With PBEsol, we obtain for a (100)-oriented surface of monoclinic Au3InGaSb in P2_1/m (t_film = 7.7 Å) a work function of 4.42 eV.
With rev-vdW-DF2, we obtain for a neutral Sr-site vacancy (V_Sr) in tetragonal SrPd2InSi in P4/nmm (simulation box of 30 atoms) a density of states within about 0.4 eV of the Fermi level of 0.514 states/eV per atom.
Calculations on monoclinic CuAlTe2 in Pm with rVV10 yield an electron effective mass of 0.41 electron masses.
With HSE06+D3(BJ), we obtain for monoclinic NbW3S8 in Pm (remark: doubtful: it includes the strain energy of another functional's geometry) a formation energy of -1.06 eV per atom.